Calculated properties

| Crystal | Space group | Case | Method | Remark | Result |
|---|---|---|---|---|---|
| HCl* + O* → OH* + Cl* on an Al/Rh-terminated RhAl(110) slab | - | - | optB88-vdW//rev-vdW-DF2 | not checked against measurements | surface reaction energy ΔE, each adsorbate in its own cell -1.05 eV |
| TiAlN₂ | I4₁/amd, #141 | Au interstitial migration, ordered alloy | RPBE on r2SCAN geometries | not checked against measurements | energy barrier for migration parallel to [100] 1.65 eV; migration barrier in all three dimensions 1.96 eV; highest saddle-point energy along the Au diffusion path relative to bulk Au 12.78 eV |
| amorphous In-Zn oxide (In:Zn = 1:1) | - | O atom (neighbours Zn at 1.91 Å (which has 4 O), Zn at 2.02 Å (5 O), Zn at 2.06 Å (4 O), In at 2.23 Å (6 O)), defect-free, quenched sample 4, 1 eV broadening, energy scale calibrated to ZnO's measured peak | LAK with a full core hole on r2SCAN geometries | not checked against measurements; a learned potential made the glass | O K-edge σ_abs at peak 1 of 2 1.04 Mb; oxygen K-edge photoabsorption cross section at peak 2 of 2 0.48 Mb |
| dipolar dissociation (DD) channel e⁻ + RhF₅ → F⁻ + [RhF₄]⁺ + e⁻ (gas phase) | - | - | B2GP-PLYP-D3(BJ)//ωB97X-D3(BJ) | not checked against measurements; a ground state's spin is unsure | 0 K thermochemical threshold energy 10.40 eV |
| amorphous In-Ga-Zn-O (In:Ga:Zn = 1:3:2) | - | O atom (bonded to 1 In, 2 Ga and 1 Zn; 2.83 Å from the defect) at an O vacancy holding one H (charge +1; as H on metal; the missing O was bonded to 3 Ga and 1 Zn; nearest metals Ga at 1.8 Å, Ga at 2.2 Å, Ga at 2.3 Å, Zn at 2.3 Å and Ga at 2.9 Å) | DFT (r2SCAN) | such values missed their lab check; a learned potential made the glass | nuclear quadrupole coupling constant C_Q of ¹⁷O -2.10 MHz; η (EFG) 0.58 |
| ordered Si₀.₅Ge₀.₅ | F4̄3m, #216 | Ge PKA, single 22.6 eV recoil along [-0.2 -1 -0.57] in a 144-atom cell at 0 K, 4-fold Si coordination, launched 29° from the vector to a bonded neighbour, initial line of flight passing 1.2 Å from the Si atom 2.1 Å ahead | r2SCAN molecular dynamics | - | excess potential energy over the defect-free crystal at t = 665.39 fs 12.12 eV; excess potential energy over the defect-free crystal at t = 999.11 fs 10.27 eV |
| ordered Hf₀.₅Zr₀.₅O₂ | Pc, #7 | Ga-on-Hf substitution, spin-polarized, total moment 2 μB at charge state +1 and 1 μB at charge state 0, not the lowest-energy structure but a metastable one at charge state 0 | DFT (r2SCAN) | the same atoms are lower as another defect; one charge would lose its carrier to a band; the host also self-traps holes; such energies were too low in their lab check | vertical photoionization energy for hole emission from charge state +1 0.81 eV |
| Al(CH₃)I₂ adsorbate on Al₃Ti(110), Al-terminated | - | - | r2SCAN+rVV10//rev-vdW-DF2 | the same calculation in rev-vdW-DF2 missed its lab check; some starts fell apart, so it may be short-lived | adsorption energy ΔE_ads (exothermic negative) -2.09 eV; formation energy relative to Al(s), CH₄(g), HI(g) and H₂(g) -3.42 eV |
| the gas-phase dissociative ionization e⁻ + BMe2(NHMe) → BMe(NHMe) + CH3⁺ + 2 e⁻ | - | - | r2SCAN-D4//ωB97X-D3(BJ) | not checked against measurements | 0 K thermochemical threshold energy 14.18 eV |
| Ce-doped m-ZrO₂ (P21/c), 12.5 cat% Ce | - | zero stress, one Zr₂₈Ce₄O₆₄ special quasirandom structure (SQS) | r2SCAN+rVV10 | - | mean Z* of Ce 5.51 e; mean Z* of Zr 5.36 e; mean Z* of O -2.69 e |
| CHC* → CH* + C* on Ru(0001) | - | - | harmonic transition-state theory on r2SCAN+rVV10//rev-vdW-DF2 | the same calculation in rev-vdW-DF2 missed its lab check on barriers | log10 of the forward rate constant in s⁻¹ at 200 °C 1.8; log10 of the forward rate constant in s⁻¹ at 300 °C 3.7; log10 of the forward rate constant in s⁻¹ at 400 °C 5.1; log10 of the reverse reaction rate per site in s⁻¹ at unit coverages and 300 °C 0.0 |
| solution-phase Si(GeH₃)₂F-H (in H2O) | - | reactant state, dash marks the bond to be attacked | B3LYP-D4/C-PCM | - | silicon–hydrogen separation along the bond to the leaving group 1.486 Å |
| Ni(CO)₄/AlCl₃/H₂ thermal ALD of NiAl (dosed in that order) on Al/Ni-terminated NiAl(110) | - | doses: 10 Pa for 2 s then 100 Pa for 10 s then 100 Pa for 10 s, with 5 s purges | a mean-field microkinetic model on r2SCAN+rVV10//rev-vdW-DF2 (worse than guessing on published processes) | this model missed its lab check; growth from the precursor alone may be false; the model has no sink for the precursor's carbon, so any that stays limits growth; unlimited, CVD-like growth from an endless supply of gas, off the film's composition, with solid C favoured; the precursor alone deposits more if its residues can form a compound | net number of Al atoms deposited per unit area per cycle at 300 °C 2.0 atoms/nm²; net number of Ni atoms deposited per unit area per cycle at 300 °C 7500 atoms/nm² |
| single Fe atom on suspended single-layer GaS with one V_S in the top face | - | - | RPBE on r2SCAN+rVV10 geometries | not checked against measurements; a trap on the path costs more to leave; from below, a trap on the path costs more to leave; leaving the opening costs more | top-to-bottom penetration barrier (E_b) from the as-landed adsorbed state 1.44 eV; E_b(bottom→top) through the sheet, referenced to the landing site 0.55 eV |
| an isolated pair of neutral As and W atoms | - | lowest electronic state found, spin-unrestricted | scalar-relativistic r2SCAN | - | twice the total spin projection (2S_z) at 1.5 Å 3; twice the total spin projection (2S_z) at 1.6 Å 3; twice the total spin projection (2S_z) at 1.8 Å 3; twice the total spin projection (2S_z) at 2 Å 3 |
| first transition state in the aqueous cleavage of the Si-H bond of Si(GeH3)3-H (a cluster model of SiGe) by HF | - | 3 further explicit waters, etchant at 1 mol/L, associative path; at this point: Si-F forms and 2 H transfers | ωB97M-V/SMD//B3LYP-D4 | - | Wiberg bond index of the Si–H bond to the leaving group 0.91; IAO atomic charge at the Si centre 0.45 e; q_IAO(leaving H) -0.14 e; Wiberg bond order (WBO) of the forming silicon–fluorine bond 0.26 |